Formula & Symmetry & Functional & Volume-normalized absorption cross section of a small nanosphere in water (400–700 nm) [μm²/μm³] & Volume-normalized absorption cross section of a small nanosphere in water (700–1350 nm) [μm²/μm³] \\
\hline
CuAgAuZn$_3$ & #11 & r2SCAN meta-GGA & 15 & 1.9 \\
HgMnF$_2$ & #166 & r²SCAN+U+rVV10 & 17 & 1.4 \\
La2Pd4In3 & Cmce & r2SCAN meta-GGA & 20 & 5.9 \\
YTi$_3$Bi$_4$ & #69 & r2SCAN meta-GGA & 13 & 3.8 \\
LaNi$_3$AuGa & #10 & r2SCAN meta-GGA & 20 & 4.9 \\
Nb2VAuN & P4/mmm & r2SCAN meta-GGA & 12 & 5.1 \\
Mn$_2$Al & #63 & r2SCAN meta-GGA & 16 & 6.2 \\
Zr$_4$AuGeC$_2$ & #187 & r2SCAN meta-GGA & 15 & 7.0 \\